DFT results

crystal & space group & system & observed & method & remark & result \\
\hline
hexagonal SrZnSi(10$\bar{1}$2) & #194 & outermost layer ZnSi, subsurface 2 Sr & - & r²SCAN & - & outward relaxation of surface Si atoms relative to the slab center -0.17 Å; outward relaxation of surface Zn atoms relative to the slab center -0.22 Å \\
triclinic Sr$_4$Hf$_3$ZrO$_{12}$ & #2 & neutral point defect V$_{Hf}$, Wyckoff position 1b (0, 0, 0.5), in the Hf-rich limit & - & r²SCAN & - & ΔE$_f$ 16.6 eV \\
MnCoGa2 & P4/mmm & (102) surface, ending in Ga over MnCo & - & r²SCAN & - & atom-projected moment m of the Mn atoms closest to the surface 3.78 μB; atom-projected moment m of the Co atoms closest to the surface 1.56 μB \\
orthorhombic ThGe$_2$ & #63 & neutral point defect V$_{Th}$, Th-rich chemical potentials & - & r²SCAN & - & unrelaxed defect formation energy 4.65 eV \\
CsCl-type CsI & Pm-3m & (211) surface, ending in CsI over CsI, from the bulk band edges & CsI (Pm-3m): electron affinity 0.1 eV & r2SCAN+rVV10 & - & EA 0.9 eV \\
InAl2P3 & Cc & P on Al's site, site 4a at 0.0 0.42 1 & - & HSE06 & - & transition level ε(+2/+1) measured from the VBM 1.32 eV; transition level ε(+2/+1) measured down from the CBM 1.00 eV; transition level ε(+1/0) measured from the VBM 1.41 eV; donor ionization energy (+1/0) 0.91 eV; acceptor ionization energy (0/-1) 2.23 eV; transition level ε(0/-1) measured down from the CBM 0.09 eV \\
PdF4 & Fdd2 & interstitial Cu, in equilibrium with the phases into which the crystal would decompose & - & r2SCAN with HSE06 band edges & further charges may be stable & defect formation energy with E$_F$ halfway between the VBM and CBM 1.66 eV \\
K3La(AsO4)2 & P21 & (10-1) surface, ending in O over KO2, from the bulk band edges & - & r²SCAN & - & EA 1.2 eV \\